Computed values

compound, system, functional, average Bader charge of B [e], average Bader charge of Hf [e], average Bader charge of O [e]
"HfO2 + 6.25 at.% B (cation basis), orthorhombic Pbca, antipolar, with 1.56% of O sites empty to balance the dopant charge", "zero pressure, one Hf30B2O63 SQS", r²SCAN+rVV10, 2.42, 2.73, -1.38